Calculated properties

AlN(10-10), with one NH2 on each top Al and one H on each top N, after replacing 2.2 NH2 per nm² by F, 0.93 nm² cell | rev-vdW-DF2//r²SCAN+rVV10 | modification-induced vacuum level shift, measured against the potential deep inside the slab: 0.58 eV
an interstitial O2 molecule in amorphous InGaZnO4 (cooled at 270 K/ps), at a site beside a void where it rests at charge 0 as a triplet O2 molecule, with O bonded to no metal, and O bonded to no metal | HSE06 (relaxed in HSE06) (remark: a learned potential made the glass; not checked against measurements, and a related check on crystals missed; one site in one model) | effective U of the defect: 0.69 eV
PdF2 + F⁻ channel of DEA to gaseous PdF3 | ωB97M-V//ωB97X-D3(BJ) (remark: not checked against measurements; a ground state's spin is unsure) | thermochemical threshold E_th(0 K): -1.58 eV
non-crystalline TiO2 with 4.1 surface OH groups per square nanometer, reaction [C2H5O]* + MoCl5 → Cl* + [C2H5O]MoCl4 at a full inhibitor layer of ethanol (bound by EtOH + OH* → C2H5O* + H2O; 4.1 per nm²), 1.46 nm² cell, gas at 10 Pa | transition-state theory on r²SCAN+rVV10 (remark: not checked against measurements; from a constrained structure, not a true saddle; one patch of a glass that a learned potential made; the constraint may raise the top; the products lie above the transition state; with estimated vibrations) | log10 of the prefactor of the reaction from the adsorbed state in s⁻¹ at 400 °C: 13.2
contact between two (111) faces of Al3Sc in the L12 structure with 8.1 hydrogen atoms per square nanometer in between, listed from the bottom up, close-packed rows parallel, the two leads aligned | r²SCAN + Landauer transport (remark: this method missed its lab check on sharp joins of pure metals; an idealized interface; a lower structure may exist) | specific resistance: 0.816 fΩ m² | mean electron reflection probability: 30.6 % | Landauer G/A: 0.3746 ×10¹⁵ S/m²
(10-10) LaCl3 surface, reaction La* + 3 Cl* + THF(g) → La vacancy + LaCl3(THF)(g) at a top La atom (originally bonded to 8 Cl), 1.96 nm² cell | rev-vdW-DF2//r²SCAN+rVV10 (remark: not checked against measurements) | overall reaction energy per removed atom: 3.24 eV
HfZrO4 [P-1], P on Zr's site, an ordered alloy | DFT (r2SCAN) | shortest P–O separation, defect charge +1: 1.54 Å | off-center distance of the P dopant, charge state +1: 0.66 Å | shortest P–O separation, defect charge -1: 1.65 Å | off-center distance of the P dopant, charge state -1: 0.58 Å
tetragonal (P42/nmc) HfO2 with Si on 6.25% of the cation sites and uncompensated vacancies on 1.56% of the O sites, stress-free, one quasi-random Hf30Si2O63 cell | r²SCAN+rVV10 (remark: the tetragonal cell is distorted, and is tetragonal only on average) | mean Bader charge on Si atoms: 3.31 e | mean Bader charge on Hf atoms: 2.69 e | mean Bader charge on O atoms: -1.39 e
an adatom of Br on free-standing monolayer 2H-MoS2 | hybrid DFT (HSE06) (remark: not checked against measurements) | E_f(q = 0), referenced to bulk Br: 0.79 eV
the Σ5 (310)[001] symmetric tilt grain boundary in fcc Cu, pulled along its normal at 0 K with the lateral lattice held, 40-site bicrystal 3.6 Å across at its narrowest with boundaries 12 Å apart, 450 eV cutoff, strain counted from the clean bicrystal's length | DFT (r2SCAN) | distance between the Cu-Cu neighbours that the load stretches most (at 0% strain): 2.89 Å | largest inscribed sphere radius at 0% strain, with atoms treated as points: 2.0 Å
gas-phase dissociative electron attachment e⁻ + Me-amd → CH3NC(CH3)N⁻ + CH3, parent molecule: the neutral radical of the N,N'-dimethylacetamidinato ligand | ωB97M-V//ωB97X-D3(BJ) (remark: not checked against measurements) | thermochemical threshold E_th(0 K): 1.40 eV
H loss from CH3CH2CH2CH* to give CH3CH2CH2C* and H* on the Si-terminated (210) facet of TiSi (axis convention b < c < a) | optB88-vdW//rev-vdW-DF2 (remark: not checked against measurements) | reaction energy E_rxn, non-interacting separate adsorbates: 0.39 eV
W_2/β-Mo2N(001) (bare surface), lowest form found, unreacted with the surface | r²SCAN+rVV10 (remark: this method missed its lab check; rests on an intact structure that is metastable against reacting with the surface; the slab's magnetism may be an artefact) | cluster binding energy per atom vs. separated adatoms on the surface (positive = bound): 0.34 eV | adatom detachment energy (one atom, final state an isolated adatom): 0.69 eV | formation energy per atom with respect to bulk metal: 2.69 eV | binding energy per atom relative to free atoms (positive = bound): 5.66 eV
amorphous indium gallium zinc oxide with an atomic ratio of In:Ga:Zn = 2:3:1, O atom (bonded to 2 In, 1 Ga and 1 Zn; 3.64 Å from the defect) at interstitial H (charge +1; as a hydroxyl; nearest metals Ga at 2.4 Å, Ga at 2.5 Å, Ga at 2.8 Å, Ga at 2.8 Å and In at 3.2 Å) | DFT (r2SCAN) (remark: not checked against measurements; a learned potential made the glass; without the cell's charged background, about 0.2 eV higher per unit of positive charge; with the core hole its sign may differ) | initial-state contribution to the O 1s binding energy shift from the average over O atoms in the defect-free film: -0.03 eV | defect-induced initial-state shift in the O 1s binding energy of the same atom: 0.02 eV
an intermediate of the gas-phase insertion SiH2Cl2 + SiH2 → SiH3SiHCl2, singlet, with both the old and the new bonds, off the path | PW6B95-D3(BJ)//ωB97X-D3(BJ) (remark: not checked against measurements) | enthalpy at 298 K with respect to the infinitely separated reactants: -93.6 kJ mol⁻¹
Co(EtCp)2 adsorbed on Si-terminated CoSi2(111) | RPBE//rev-vdW-DF2 (remark: the same calculation in rev-vdW-DF2 missed its lab check) | E_ads (negative if bound): -0.57 eV | reaction energy of formation from solid cobalt, gaseous CH4 and gaseous H2: 15.99 eV
Mo_i in amorphous W64B20N16, relaxed from the largest voids, mean over sites | PBEsol on r²SCAN geometries (remark: the same calculation in r2SCAN missed its lab check; a learned potential made the glass; single hops understate the barrier to diffusion) | smallest single-jump activation barrier: 2.42 eV | formation energy of the saddle-point configuration of the lowest-barrier hop, with μ_Mo = E(bulk Mo): 2.83 eV
gaseous IrHF⁺, triplet, cation of: fluorohydridoiridium | r²SCAN-D4//ωB97X-D3(BJ) (remark: the singlet is spin-contaminated, so the true gap is probably about twice this) | singlet–triplet electronic energy gap (E_S − E_T): 0.24 eV
cubic niobium (Nb) [#229], vacancy-mediated jump of one In solute atom into an adjacent vacant Nb site, 2.86 Å jump with fractional vector 0.5, 0.5, 0.5 | RPBE + a wind-force scattering model (remark: the same calculation in r2SCAN missed its lab check; its sign is often wrong in transition metals) | electromigration wind-force coefficient K, Z*_wind × ρ, with j parallel to the jump vector (negative = force in the direction of electron flow): 73 μΩ-cm
rock salt Al0.75Sc0.25N with Gd on 16.7% of the cation sites, stress-free, one quasi-random Al28Sc12Gd8N48 cell | r²SCAN+rVV10 | effective coordination of Al atoms: 5.2 | mean interatomic distance from Al to its bonded neighbors: 2.067 Å | effective coordination of Sc atoms: 5.7 | mean interatomic distance from Sc to its bonded neighbors: 2.199 Å | effective coordination of Gd atoms: 5.7 | mean interatomic distance from Gd to its bonded neighbors: 2.334 Å
amorphous indium gallium zinc oxide with an atomic ratio of In:Ga:Zn = 3:1:1, O atom (bonded to 2 In, 1 Ga and 1 Zn; 2.85 Å from the defect) (the higher in coupling of 2 such) at an O vacancy holding one H (charge -1; as H on metal; the missing O was bonded to 3 In; nearest metals In at 1.8 Å, In at 1.9 Å, In at 2.1 Å, Ga at 3.5 Å and In at 3.7 Å) | DFT (r2SCAN) (remark: such values missed their lab check; a learned potential made the glass; it may ionize in a larger cell; metals trap two of the electrons, and in HSE06 such forms are almost never as stable as charge +1) | ¹⁷O quadrupolar coupling constant C_Q: 3.90 MHz | η (EFG): 0.30
pristine NiSi(010) in the Pnma setting with b as the smallest lattice parameter, surface Si atom (bonded to 4 Ni and Si, and to Cl of the adsorbate; 0.1 Å above the adsorbate-free surface's top heavy atom) beside reacted SiMeCl3 (split into CH3Cl2Si (on Ni and Si) and Cl (on Si)), coverage 0.89 per nm² | RPBE ΔSCF on r²SCAN+rVV10 geometries (remark: its lab check passed, but had no case like this; the thin slab distorts; the surface is metastable, as it has a lower form; other products may be lower) | Si 2p3/2 core-level binding energy relative to E_F (calibrated against one experimental peak): 99.92 eV | ΔBE(Si 2p3/2) vs. the substrate peak: 0.25 eV
gallium arsenide (GaAs), Fe interstitial defect, neutral, 2 unpaired electrons | DFT-PBEsol | Fe self-force constant (same in all directions): 2.8 eV/Å²
β-gallium oxide, C-H pair (C_O–H_i), charge +3, at a 3-fold site of O, C1 but nearly Cs symmetry, atom: the defect's H, with 1 C as neighbours | DFT (r2SCAN) | highest single-atom vibrational wavenumber with all other atoms frozen: 2953 cm⁻¹ | Einstein-oscillator wavenumber ν̃_E for one atom vibrating along its second-stiffest axis in an otherwise rigid lattice: 1311 cm⁻¹ | single-atom vibrational frequency in the softest direction with all other atoms frozen: 1255 cm⁻¹
non-crystalline SiO2 with 4.1 surface OH groups per square nanometer, reaction O-H* + Ru(EtCp)2 → O-Ru(EtCp)* + EtCpH (Ru(EtCp)2 = bis(ethylcyclopentadienyl)ruthenium) at a full inhibitor layer of methanesulfonic acid (bound by MeSO3H + OH* → CH3SO3* + H2O; 3.4 per nm²), 1.45 nm² cell, gas at 10 Pa | transition-state theory on optB88-vdW//r²SCAN+rVV10 (remark: not checked against measurements; a spectator ligand has slipped on or left its metal; one patch of a glass that a learned potential made; the slab has a lower form; with estimated vibrations) | log10(net TOF / s⁻¹) at 150 °C, without competing reactions: -32.7 | log10(net TOF / s⁻¹) at 250 °C, without competing reactions: -27.0 | log10(net TOF / s⁻¹) at 350 °C, without competing reactions: -23.1
Bi-doped 3C-SiC (F-43m) with 3.12% of the Si sites substituted (1.5×10²¹ cm⁻³), periodic array of neutral dopants, at the undoped r2SCAN lattice, no spin-orbit coupling | HSE06 on r²SCAN geometries (remark: not checked against measurements) | band velocity renormalization v/v_undoped at the Fermi surface (corrected for Brillouin-zone folding): 0.99 | Fermi-surface spectral weight of the unfolded band: 97 % | relative Bi weight in the band's Fermi-surface states: 4.8 % | projection of the pristine host band onto the atom the dopant replaces, at the Fermi surface: 2.2 %
appearance of H⁺ from gaseous InH2(PH3) under electron impact (co-products: InH(PH3) + 2 e⁻) | CCSD(T)//ωB97X-D3(BJ) (remark: not checked against measurements) | thermochemical threshold E_th(0 K): 15.13 eV
sublimation 1/2 Al2(OtBu)2(Me)2Cl2(s) → AlC5ClH12O(g), molecular crystal, space group P21/c, 2 formula units per primitive cell, hypothetical packing copied from the Ga analogue | PBE0-D4//rev-vdW-DF2 (remark: the same calculation in rev-vdW-DF2 missed its lab check on differences between like compounds) | static energy of sublimation ΔE_sub, phonons and molecular vibrations excluded: 189.3 kJ mol⁻¹ | Δ_subH at 298 K (approximated by static Δ_subE − 2RT): 184.4 kJ mol⁻¹
amorphous indium gallium zinc oxide with an atomic ratio of In:Ga:Zn = 5:1:6, O atom (bonded to 1 In, 1 Ga and 2 Zn at 1.83 to 2.25 Å), defect-free, quenched sample 2 | DFT (r2SCAN) (remark: such values missed their lab check; a learned potential made the glass) | ¹⁷O quadrupolar coupling constant C_Q: 4.52 MHz | η (EFG): 0.41
Si(100)-(2×1):F with one F per dimer Si atom, recoil ejection of F from the surface, kick 25° from the outward normal at a random open azimuth to the F atom, which has 1 F-Si bond to the surface and is outermost, 1.18 nm² cell at 0 K, one trajectory after a recoil of 7.344 eV | r²SCAN molecular dynamics | E_⊥(F) at t = 7.65 fs: 4.24 eV | E_⊥(F) at t = 15.52 fs: 2.57 eV | E_⊥(F) at t = 27.09 fs: 1.32 eV | E_⊥(F) at t = 44.11 fs: 0.69 eV
RhO(MeCp) adsorbed on Rh(211) | r²SCAN+rVV10//rev-vdW-DF2 (remark: the same calculation in rev-vdW-DF2 missed its lab check; the slab's lower magnetic state isn't used) | reaction energy to form it from solid rhodium and gaseous CH4, H2O and H2: 5.21 eV
a-Ta2O5, reaction Ta-O + NH3 → Ta-NH2 + H-O of one molecule with one Ta-O bond, lowest found in a search over such bonds | r²SCAN+rVV10 (remark: this method missed its lab check on reaction energies; a learned potential made the glass; the search is unsure in glasses with a metal; the attacked bond doesn't fully break) | product-state energy with the free molecule plus empty glass as the zero of energy (negative = more stable): -0.66 eV